Calculated properties

short-circuited Mo(110)/Hf0.5Zr0.5O2(001)/Mo(110) capacitor with a polar Pca2_1 film, 8 cation planes thick, ordered alloy, bcc Mo strained to fit the film, abrupt single-domain model, polarization counted from cubic fluorite, with Mo in place of all the outermost cations and 1 O added for each outermost cation at its top interface by LDA on r2SCAN+rVV10 geometries (remark: not checked against measurements; sensitive to spin; such voltages were far off in lab checks, mostly with the wrong sign) → built-in bias from the top-minus-bottom electron barrier difference at zero electric displacement 0.96 V